Computed values

When Sc9B3In2Sn in P-3m1 is calculated with GGA-PBEsol, the ΔH_mix relative to Sc3BIn (Pm-3m) and Sc3BSn (Pm-3m) is -3.465 meV per atom.